Simulation summary

formula & theory & remark & harmonic free energy of adsorption at 10 Pa (200 °C) [eV] & harmonic free energy of adsorption at 10 Pa (300 °C) [eV] & harmonic free energy of adsorption at 10 Pa (400 °C) [eV] \\
\hline
SiCl3N(CH3)2/RhSi(011) (MnP-type, Si-terminated, axes b < a < c) & optB88-vdW//rev-vdW-DF2 & the same calculation in rev-vdW-DF2 missed its lab check on binding energies & 0.35 & 0.64 & 0.93 \\
SiO/γ-TiAl(110) (Al-terminated) & r²SCAN+rVV10//rev-vdW-DF2 & the same calculation in rev-vdW-DF2 missed its lab check on binding energies; some starts fell apart, so it may be short-lived; the slab's lower magnetic state isn't used & -2.07 & -1.82 & -1.57 \\
CH3C(CH2)OH adsorbed on Ir(111) & optB88-vdW//rev-vdW-DF2 & the same calculation in rev-vdW-DF2 missed its lab check on binding energies & -0.11 & 0.18 & 0.47 \\
CH3C(CH2)NC(CH3)NCCH2 on δ-Ni2Si(100), Ni-terminated, in the b < a < c axis setting & RPBE//rev-vdW-DF2 & the same calculation in rev-vdW-DF2 missed its lab check on binding energies & 0.28 & 0.64 & 0.99 \\
NH3 adsorbed on Si-terminated CoSi2(111) & optB88-vdW//rev-vdW-DF2 & the same calculation in rev-vdW-DF2 missed its lab check on binding energies & 0.31 & 0.53 & 0.75 \\
Si(CH3)3(OC(CF3)(CHC(CF3)(O))) adsorbed on Ru(0001) & r²SCAN+rVV10//rev-vdW-DF2 & the same calculation in rev-vdW-DF2 missed its lab check on binding energies & -1.94 & -1.60 & -1.26 \\
CpH adsorbed on Si-terminated TaSi2(10-12) & rev-vdW-DF2 & this method missed its lab check on binding energies & 0.12 & 0.41 & 0.69 \\
adsorbed SiH3OC(CH3)(CHC(CH3)(O)) on Co(0001) & optB88-vdW//rev-vdW-DF2 & the same calculation in rev-vdW-DF2 missed its lab check on binding energies; a lower, chelated state may have been missed; some starts fell apart, so it may be short-lived & 0.24 & 0.50 & 0.76 \\
SiCl3F adsorbed on the (111) facet of NiSi2 with Si as the terminating layer & optB88-vdW//rev-vdW-DF2 & the same calculation in rev-vdW-DF2 missed its lab check on binding energies & 0.71 & 0.95 & 1.18 \\
CH3C(CH2)CH3 adsorbed on the Mo (321) facet & optB88-vdW//rev-vdW-DF2 & the same calculation in rev-vdW-DF2 missed its lab check on binding energies & -0.43 & -0.18 & 0.08 \\
CH2NH adsorbed on Al/Ni-terminated NiAl(110) & optB88-vdW//rev-vdW-DF2 & the same calculation in rev-vdW-DF2 missed its lab check on binding energies & 0.14 & 0.41 & 0.68 \\
Al(C2H5)Cl2 adsorbed on Al/Ir-terminated IrAl(110) & RPBE//rev-vdW-DF2 & the same calculation in rev-vdW-DF2 missed its lab check on binding energies & 0.47 & 0.75 & 1.03 \\